Formula  Symmetry  System  Theory  Remark  Result  experiment
CrNaS<sub>2</sub>  P-3m1  (11-20) face, 3.5 Å thick  DFT-LDA  -  magnetic moment per atom 0.8 μ_B/atom  -
Pt<sub>3</sub>Si<sub>2</sub>  Cmcm  -  MACE-MPA-0 (machine-learned potential)  -  θ<sub>D</sub> from the mean sound velocity 287.4 K  -
AlAs  -  (110) face, 4.0 Å thick  r2SCAN+D3(BJ)  -  calculated band gap E<sub>g</sub> 2.3 eV  bulk AlAs (F-43m): band gap = 2.2 eV (298 K)
MgPb  P4/mmm  (110) face, 7.8 Å thick  DFT-LDA  -  surface energy per unit area 0.6 J/m²  -
GeO<sub>8</sub>SiSn<sub>2</sub>  C2  neutral Si on the Sn site, 24-atom cell, μ<sub>i</sub> = μ<sub>i</sub>(pure element)  SevenNet-l3i5 (machine-learned potential)  -  formation energy E<sub>f</sub> -4.3 eV  -
ordered Si<sub>0.5</sub>Ge<sub>0.25</sub>Sn<sub>0.25</sub>  P-4m2  Sn-site Sb, +2% biaxial strain in the (001) plane, 1/8 doping  DFT (PBEsol)  -  calculated HOMO-LUMO energy gap ΔE<sub>HL</sub> 0.000 eV  -
AgBr<sub>4</sub>Ga  Cmcm  -  PBE+D3(BJ)  -  CBM effective mass 0.45 m0  -
BiSbSe<sub>2</sub>Te  Cm  Se-site S (site 1 of 4), 1/12 substitution  rev-vdW-DF2  -  energy of substitution -0.1 eV  -
Pb3ZrTi2O9  Pmm2  Sb substituting for Pb (site 2 of 2), 1 in 6  DFT (PBEsol)  -  unit-cell parameter a 3.976 angstrom; cell parameter along the b axis 11.89 angstrom; c 4.167 angstrom; average nearest-neighbor distance at the 8-coordinate dopant site 2.547 angstrom; change in average atomic volume -1.210 %  -
CsO  Immm  O-site N, 1/16 substitution  RPBE+D3  doubtful: it includes the strain energy of another functional's geometry  energy of substitution 2.8 eV  -
TiCoNi2Si2  Pmc21  -  DFT-LDA  -  formation energy from the elements -0.7 eV/atom  -
Cd<sub>2</sub>MgO<sub>3</sub>  P-3m1  -  B3LYP  -  calculated largest gap near E<sub>F</sub> 2.344 eV; calculated HOMO-LUMO energy gap ΔE<sub>HL</sub> 2.344 eV  -
Al<sub>5</sub>GaN<sub>4</sub>P<sub>2</sub>  P31m  -  DFT (PBEsol)  -  bulk modulus K 139 GPa  -
Cd<sub>2</sub>HgS<sub>2</sub>Se  P3m1  (11-20) face, 8.6 Å thick  DFT (PBE)  -  ionization potential 5.8 eV  -
B2 AlRu  Pm-3m  -  PET-OMat-S (machine-learned potential)  -  formation energy from the elements -0.6 eV/atom  formation enthalpy = -120 kJ/mol
Co<sub>2</sub>F<sub>8</sub>MnZn  Pm  -  SevenNet-0 (machine-learned potential)  -  average volume per atom 13 Å³/atom  -
Br<sub>6</sub>CsRbSn  F-43m  (110) face, 11.8 Å thick  DFT (PBE)  -  ⟨d<sub>NN</sub>⟩ 2.894 angstrom; distance between the top and bottom atomic planes of the slab 11.48 angstrom; minimum distance between any two atoms 2.625 angstrom  -
MnP-type NiSi  -  (001) face, 5.6 Å thick  r2SCAN+rVV10  doubtful: it includes the strain energy of another functional's geometry  surface energy per unit area 2.3 J/m²  -
Ag<sub>2</sub>O<sub>8</sub>ReTc  I-4  neutral missing O atom (next to 1 Tc), 24-atom cell, μ<sub>i</sub> = μ<sub>i</sub>(pure element)  DFT (PBE)  -  formation energy E<sub>f</sub> 3.0 eV  -
Hf<sub>8</sub>N<sub>5</sub>  P-4m2  -  r2SCAN meta-GGA  -  D(E) averaged from about 0.4 eV below to about 0.4 eV above E<sub>F</sub> 0.431 states/eV per atom  -
Ruddlesden-Popper Ba<sub>2</sub>O<sub>4</sub>Pb  I4/mmm  -  DFT (PBEsol)  doubtful: it includes the strain energy of another functional's geometry  formation energy from the elements -2.0 eV/atom  -
diamond-cubic Ge  Fd-3m  (110) surface, 8.0 Å film, hydrogen-capped  DFT (PBEsol)  -  E<sub>vac</sub> − E<sub>CBM</sub> 3.5 eV  -
LaNi2P2  I4/mmm  (100) surface, 7.9 Å film  DFT (PBEsol)  -  D(E) averaged from about 0.2 eV below to about 0.2 eV above E<sub>F</sub> 0.679 states/eV per atom  -
Na3BiO4  P2/c  Li substituting for Na (site 3 of 3), 1 in 12  PBE0@PBE  -  calculated HOMO-LUMO energy gap ΔE<sub>HL</sub> 3.343 eV  -